compound; symmetry; method; result
Cu2AlBS4; I-4; r2SCAN; "mean on site force constant (Cu) 71 N/m; mean on site force constant (Al) 207 N/m; mean on site force constant (B) 213 N/m; mean on site force constant (S) 205 N/m"
Ba8Sb6Sr; R-3; r²SCAN+rVV10; "mean on site force constant (Ba) 51 N/m; mean on site force constant (Sr) 32 N/m; mean on site force constant (Sb) 61 N/m"
CaFeOSe; Cmc21; r2SCAN; "mean on site force constant (Ca) 95 N/m; mean on site force constant (Fe) 162 N/m; mean on site force constant (O) 178 N/m; mean on site force constant (Se) 94 N/m"
B3LaMgO7; Cmme; r2SCAN; "mean on site force constant (La) 181 N/m; mean on site force constant (Mg) 223 N/m; mean on site force constant (B) 480 N/m; mean on site force constant (O) 352 N/m"